Computed values

r2SCAN+D3(BJ)-ATM run on Ti4N4Cl3Br (#42) (remark: doubtful) finished: electron effective mass = 0.42 m₀
HSE run on (11-20)-oriented TiSi3C4 surface (#156), 6.3 Å film finished: E_vac − E_VBM = 5.37 eV